First-principles data

Formula & Case & Functional & Remark & NQCC C_Q for ¹⁷O [MHz] \\
\hline
amorphous InGaZnO$_4$ (a-InGaZnO$_4$) & O atom (bonded to 2 In and 1 Zn; 3.20 Å from the defect) at interstitial H (charge +1; as a hydroxyl; nearest metals In at 2.5 Å, In at 2.7 Å, In at 2.7 Å, Ga at 2.7 Å and Ga at 2.8 Å) & HSE06 on r²SCAN geometries & such values missed their lab check; a learned potential made the glass & 6.40 \\